Crystal & Symmetry & experiment & Theory & Result \\
\hline
Rb12GaGe4NbS18 & Cm & - & r2SCAN+rVV10 & density 3.12 g/cm^3; energy relative to competing phases 41 meV/atom; cohesion energy 3.71 eV per atom \\
MgCdSi & Pm & - & r2SCAN & density 4.30 g/cm^3; energy relative to competing phases 69 meV/atom; cohesion energy 2.52 eV per atom; N(E_F) 0.15 per eV per atom \\
Ba2O(O2) & P4/nmm & - & r2SCAN & density 5.74 g/cm^3; energy relative to competing phases 20 meV/atom; cohesion energy 4.86 eV per atom \\
GaRuO4 & Pnc2 & - & r2SCAN & density 6.40 g/cm^3; energy relative to competing phases 9 meV/atom; cohesion energy 4.88 eV per atom \\
TlGaSe2 & P41212 & TlGaSe2 (C2/c): density 6.4 g/cm³ & r2SCAN+rVV10 & density 6.47 g/cm^3; energy relative to competing phases -81 meV/atom; cohesion energy 3.37 eV per atom \\
Sn2Nb2O5 & Immm & - & r2SCAN+rVV10 & density 4.83 g/cm^3; energy relative to competing phases 278 meV/atom; cohesion energy 5.86 eV per atom; N(E_F) 0.29 per eV per atom \\
BCN & P-3m1 & BCN (hexagonal): density 2.221 g/cm³ (powder, X-ray density, sample 3 of 3, X-ray diffraction) & r2SCAN & density 3.46 g/cm^3; energy relative to competing phases 367 meV/atom \\
V3Mn3Fe4Si2C2 & F-43m & - & r2SCAN & density 6.78 g/cm^3; energy relative to competing phases 105 meV/atom; cohesion energy 5.06 eV per atom; N(E_F) 0.63 per eV per atom \\